First-principles data

1. shorted thin-film capacitor of wurtzite-structured Al0.67Sc0.33N(0001) with Al-terminated RuAl(001) as top and bottom electrodes, 8 cation planes thick, ordered alloy with zigzag chains of the rarer cation, CsCl-type RuAl strained to fit the film, abrupt single-domain model, at the interface that the polarization points away from: r²SCAN+rVV10 (remark: not checked against measurements; the electrode is strained by up to 5.5%) areal density of contacts between nitrogen in the film and aluminum in the electrode 10.9 per nm², length of the shortest contact between nitrogen in the film and aluminum in the electrode 1.89 angstrom, average N(film)–Al(electrode) bond length 1.98 angstrom, areal density of Al(film)–Al(electrode) contacts 4.8 per nm², shortest interatomic distance between aluminum in the film and aluminum in the electrode 2.84 angstrom, average length of contacts between film Al and electrode Al atoms 2.85 angstrom
2. the gas-phase silylation TaBr5 + Si2H6 → Ta(SiH3)Br4 + SiH3Br: ωB97X-D3(BJ) R_Ta–Br (reacting bond in reactant 1) 2.46 angstrom, Ta-Br Mayer BO (reacting bond, reactant 1) 1.15, Hirshfeld charge q_Ta in reactant 1 0.48 e, length of the reacting Si–Si bond in the second reactant 2.33 angstrom, Mayer bond order of the reactive silicon–silicon bond in reactant 2 0.95, Hirshfeld charge q(Si) at the reaction centre of the second reactant 0.2 e
3. Pd at the Cu(111)/3C-SiC(111) coincidence interface with Si-terminated SiC, one solute atom per 0.72 nm², with SiC strained -1.4% and -1.4% to fit a 13:9 surface-cell match at 13.9° rotation: PBEsol (remark: the same calculation in r2SCAN missed its lab check; an idealized interface, with no sites tried inside the SiC; the conductor would break within itself first; includes a transfer of charge that parted faces wouldn't have) Rice-Wang change in work of separation per solute atom, solute on the SiC fracture surface (negative if embrittling) -0.47 eV
4. the gas-phase dissociative ionization e⁻ + InMe2(NMe2) → InMe2⁺ + NMe2 + 2 e⁻: B2GP-PLYP-D3(BJ)//ωB97X-D3(BJ) (remark: not checked against measurements) thermochemical reaction threshold ΔE(0 K) 8.51 eV
5. Ru(acac)3 adsorbed on Ru(0001), acac: acetylacetonate: optB88-vdW//rev-vdW-DF2 (remark: the same calculation in rev-vdW-DF2 missed its lab check on binding energies; an adsorbed state has a lower form, perhaps behind a barrier) ΔG of adsorption at 200 °C and a pressure of 10 Pa, harmonic adsorbate model -1.32 eV, ΔG of adsorption at 300 °C and a pressure of 10 Pa, harmonic adsorbate model -0.93 eV, ΔG of adsorption at 400 °C and a pressure of 10 Pa, harmonic adsorbate model -0.54 eV
6. ferroelectric orthorhombic HfO2, silicon dopant on a hafnium site (Si_{Hf}), charge +1, spin 1/2, about C1 symmetry, nucleus: Hf with 7 O at 2.10 to 2.24 Å, 3.62 Å from the atom with the most spin: PBEsol on HSE06 geometries (remark: the electron may be partly the host's own; the isotropic part lacks core polarization) ¹⁷⁷Hf Fermi contact hyperfine interaction -8.92 MHz, axial part (A∥ − A_iso)/2 of the ¹⁷⁷Hf hyperfine tensor 0.19 MHz
7. hydroxylated wurtzite ZnO(10-10) slab bearing 3.0 terminal OH groups, 3.0 bridging OH groups and 3.0 H2O molecules per square nanometer, band of the rock of OH2 bonded to Zn (mixed with the wag of OH2 bonded to Zn; bend of OH bonded to three Zn; 4 modes per cell), cell area 1.3 nm²: r²SCAN+rVV10 weight of the assigned motion in the band 59 %
8. gas-phase dissociative electron attachment e⁻ + MoEtCl → MoEt + Cl⁻: B2GP-PLYP-D3(BJ)//ωB97X-D3(BJ) (remark: not checked against measurements) thermochemical reaction threshold ΔE(0 K) 0.94 eV
9. bare Ir(111), surface Ir atom (bonded to 9 Ir, and to Si of the adsorbate; 0.1 Å above the adsorbate-free surface's top heavy atom; one of 2 alike) beside reacted SiH2I2 (split into SiH (on Ir), H (on Ir) and 2 × I (on Ir)), coverage 0.98 per nm²: r²SCAN ΔSCF on r²SCAN+rVV10 geometries (remark: its lab check passed, but had no case like this; other products may be lower) Ir 4f7/2 core-level binding energy (CLBE, Fermi-level reference, aligned to one measured peak) 60.38 eV, Ir 4f7/2 relative binding energy (substrate line set to zero) -0.43 eV, Ir 4f7/2 core-level shift excluding final-state screening, relative to the same line of the substrate -0.56 eV, core-hole screening contribution to the Ir 4f7/2 BE shift relative to the substrate signal 0.13 eV
10. gaseous SOBr⁺, singlet, cation of: bromooxosulfur: ωB97X-D3(BJ) Hirshfeld atomic charge of S 0.68 e, Hirshfeld atomic charge of O -0.04 e, Hirshfeld atomic charge of Br 0.36 e
11. LiZnGe in P-6m2, r2SCAN structure: LAK + Boltzmann transport with a constant mean free path (remark: the same calculation in r2SCAN missed its lab check; so anisotropic that a polycrystal's value can lie far from the mean) weak-field ordinary Hall coefficient at 295 K with the magnetic field along the a axis 10.6 ×10⁻¹⁰ m³/C, normal Hall coefficient at 295 K in a weak magnetic field parallel to c (negative for n-type conduction) 4.96 ×10⁻¹⁰ m³/C, direction-averaged ordinary low-field Hall coefficient R_H at 295 K (negative for electrons) 8.71 ×10⁻¹⁰ m³/C
12. low-density a-InGaZnO4 model with ρ = 4.75 g·cm⁻³, O atom (bonded to 2 Ga and 1 Zn; 2.89 Å from the defect) at an O vacancy holding one H (charge +1; as H on metal; the missing O was bonded to 1 In, 2 Ga and 1 Zn; nearest metals Ga at 1.9 Å, Ga at 2.2 Å, In at 2.3 Å, Zn at 2.5 Å and Ga at 3.0 Å): HSE06 on r²SCAN geometries (remark: such values missed their lab check; a learned potential made the glass) ¹⁷O quadrupole coupling constant (C_Q) 5.20 MHz
13. gas-phase reaction TaCl5(NH2Me) → TaCl5 + MeNH2: a collision-limit estimate on CCSD(T)//PBE0-D3(BJ) (remark: not checked against measurements) common logarithm of an upper bound on the high-pressure-limit rate constant in s⁻¹ at 200 °C 3.6, common logarithm of an upper bound on the high-pressure-limit rate constant in s⁻¹ at 300 °C 6.1, common logarithm of an upper bound on the high-pressure-limit rate constant in s⁻¹ at 400 °C 7.8
14. amorphous indium gallium zinc oxide with an atomic ratio of In:Ga:Zn = 1:2:1, Zn atom (neighbours O at 1.89, 1.90, 1.93 and 2.10 Å; nearest metal Ga at 3.06 Å; 4.76 Å from the defect) at an O vacancy (charge +1; the missing O was bonded to 1 In, 1 Ga and 1 Zn; nearest metals In at 1.9 Å, Zn at 2.0 Å, Ga at 2.6 Å, Ga at 3.7 Å and Ga at 3.9 Å): r2SCAN (remark: not checked against measurements; a learned potential made the glass; the isotropic part lacks core polarization; this form is never the stable one in HSE06) isotropic ⁶⁷Zn hyperfine coupling constant 6.2 MHz, principal value of A(⁶⁷Zn) with the smallest magnitude 5.2 MHz, ⁶⁷Zn hyperfine principal value (intermediate in magnitude) 5.9 MHz, largest-magnitude principal value of the ⁶⁷Zn hyperfine tensor 7.5 MHz
15. hexagonal ZnO (P63mc) in which Al substitutes for 1.39% of the Zn (dopant concentration 5.9×10²⁰ cm⁻³), neutral dopants arranged periodically, fixed undoped r2SCAN cell, without spin-orbit interaction: LAK on r²SCAN geometries (remark: not checked against measurements) calculated E_g (undoped host) 1.463 eV
16. gas-phase dissociative ionization e⁻ + OEt → C2H5 + O⁺ + 2 e⁻, parent molecule: ethoxyl radical: ωB97M-V//ωB97X-D3(BJ) (remark: not checked against measurements; unsure, as CCSD(T) disagrees; a structure keeps a stray imaginary mode) thermochemical reaction threshold ΔE(0 K) 17.82 eV
17. β-Ga2O3 in C2/m, monoclinic, carbon interstitial (C_{i}), total magnetic moment 1 μB for q = +3 and 0 μB for q = +2, metastable configuration at q = +2: HSE06 (remark: one charge is never the lowest (negative U); a lower electronic state was found; one vibration describes it poorly; such barriers missed their lab check, and real ones can be far lower) classical electron capture barrier at charge +3 from the configuration coordinate diagram 0.00 eV, Marcus electron-capture barrier, q = +3 0.00 eV
18. gaseous ZnCl(OH), name: chloro(hydroxo)zinc: ωB97X-D3(BJ) harmonic vibrational wavenumber (mode 1 of 6, in increasing order) 135 cm^-1, harmonic vibrational wavenumber (mode 2 of 6, in increasing order) 142 cm^-1, harmonic vibrational wavenumber (mode 3 of 6, in increasing order) 419 cm^-1, harmonic vibrational wavenumber (mode 4 of 6, in increasing order) 704 cm^-1, harmonic vibrational wavenumber (mode 5 of 6, in increasing order) 767 cm^-1, harmonic vibrational wavenumber (mode 6 of 6, in increasing order) 3918 cm^-1
19. initially bare Al(111), after adsorbing 4.8 N per nm², reaction N(g) → N(surface), 0.83 nm² cell: r²SCAN+rVV10 (remark: this method missed its lab check; a rebuilt layer, which a real surface needn't reach) integral reaction energy at this coverage, averaged from zero coverage -6.53 eV
20. Sn2Ru in I4/mcm, tetragonal, r2SCAN-optimized geometry: r²SCAN + Boltzmann transport with a constant mean free path (remark: not checked against measurements) orbital MR (B ⊥ I, Bλ = 100 T nm, three-axis average) 2.2 %, orbital MR (B ⊥ I, Bλ = 1000 T nm, three-axis average) 45 %, longitudinal orbital MR ratio [ρ(B) − ρ(0)]/ρ(0) at Bℓ = 100 T nm, three-axis mean 2.0 %, longitudinal orbital MR ratio [ρ(B) − ρ(0)]/ρ(0) at Bℓ = 1000 T nm, three-axis mean 27 %
21. Cl-doped β-Ga2O3 (C2/m, 5.56% of O sites substituted, 3.2×10²¹ cm⁻³), periodic array of neutral dopants, site beside 3 Ga (1 of them tetrahedral), at the undoped r2SCAN lattice, no spin-orbit coupling: LAK on r²SCAN geometries (remark: the same calculation in HSE06 missed its lab check) m*_opt along a (rigid-band model of the undoped host at the same electron density) 0.614 m₀, b-axis optical mass m*_opt (undoped host, rigid bands, same electron concentration) 0.578 m₀, conductivity effective mass normal to a and b for the undoped host with rigid bands filled to the same electron concentration 0.570 m₀
22. one Al atom on free-standing monolayer 1H-WS2 with two neighbouring S vacancies in the upper face: HSE06+rVV10 on r²SCAN+rVV10 geometries (remark: the same calculation in r2SCAN+rVV10 missed its lab check) binding strength at the deepest site, measured from the isolated atom (positive if bound) 2.83 eV, E_TS − E_free atom for penetration through the sheet 0.49 eV, ΔE at the most stable site, relative to an adatom on the defect-free sheet -1.67 eV, E_TS for penetration vs. adatom on the pristine sheet 1.65 eV
23. isolated As⁰–Re⁰ atom pair, lowest electronic state found, head-on collision, vs. center-of-mass energy: scalar-relativistic Hartree-Fock (remark: not checked against measurements) r_min at 1000 eV 0.671 angstrom, r_min at 3000 eV 0.4967 angstrom
24. short-circuited metal-ferroelectric-metal capacitor of P4mm BaTiO3(001) with SrO-terminated SrMoO3(001) as the metal, single-domain TiO2-terminated slab, 17 cation layers thick, cubic perovskite SrMoO3 constrained to the slab's in-plane lattice, abrupt contacts: PBEsol with a finer k-mesh on r²SCAN+rVV10 geometries (remark: the same calculation in HSE06 missed its lab check; carriers spilled into the film in r2SCAN+rVV10, so barriers and fields reflect a pinned band edge, not the interface) n-type SBH (polarization away from the interface) 0.15 eV, E_C − E_F at the interface that the polarisation points towards -0.26 eV, hole barrier height for polarization directed away from the interface 1.66 eV, hole Schottky barrier height with polarization pointing toward the interface 2.07 eV
25. α-quartz SiO2, vacancy-carbon pair (V_{O}–C_{Si}), charge +1, spin 1/2, about C1 symmetry, nucleus: O with 2 Si at 1.62 Å, 1.62 Å from the atom with the most spin, the higher in isotropic coupling's size of 2 such: r²SCAN on HSE06 geometries (remark: this charge is never the stable one) ¹⁷O nuclear quadrupole coupling e²Qq/h -5.20 MHz, Voronoi spin population of the atom 0.060 electrons
26. gas-phase dissociation GaMe(OAc)⁺ → GaMe⁺ + OAc: ωB97M-V//ωB97X-D3(BJ) (remark: not checked against measurements) E_diss at 0 K 4.60 eV
27. decomposition step of surface-bound cyclic C(CCH2)CCHCHCH to cyclic C(CCH)CCHCHCH plus adsorbed H on Al/Ni-terminated NiAl(110): harmonic transition-state theory on rev-vdW-DF2 (remark: this method missed its lab check on barriers) log10(k_1/s⁻¹), forward step, T = 200 °C 3.9, log10(k_1/s⁻¹), forward step, T = 300 °C 5.6, log10(k_1/s⁻¹), forward step, T = 400 °C 6.8, lg(k_rev/s⁻¹) at 300 °C, site-normalised, unit coverages 6.7
28. α-Sb2Te3, tantalum dopant on an antimony site (Ta_{Sb}), using elemental reference phases for the atomic chemical potentials: rev-vdW-DF2 with HSE06 band edges (remark: an unsure finite-size correction; not checked against measurements) ΔH_f (E_F = E_VBM + E_g/2) 0.47 eV, preferred defect charge q with the electron chemical potential at mid-gap 2 e
29. gas-phase dissociation MoPhCl5 → MoPhCl4 + Cl: PBE0-D3(BJ)//ωB97X-D3(BJ) (remark: not checked against measurements) BDE at 0 K 1.16 eV
30. epsilon-InAu3, with b the longer of the a and b axes: RPBE + Boltzmann transport (remark: the same calculation in r2SCAN missed its lab check) electrical resistivity due to phonon scattering at 373 K, current along a 14.0 micro-ohm cm, b-axis phonon-limited resistivity at 373 K 18.2 micro-ohm cm, ρ_c(373 K), phonon-limited 20.0 micro-ohm cm, direction-averaged phonon-limited resistivity at 373 K 17.0 micro-ohm cm
31. the gas-phase dissociation OsOCl⁺ → OsCl⁺ + O: ωB97M-V//ωB97X-D3(BJ) (remark: not checked against measurements; a ground state's spin is unsure) E_diss at 0 K 5.04 eV
32. Co adatom on freestanding pristine 1H-WSe2 monolayer, biaxially stretched by 4%: HSE06+rVV10 on r²SCAN+rVV10 geometries (remark: not checked against measurements; a trap on the path costs more to leave) penetration barrier through the sheet from the landing site 0.64 eV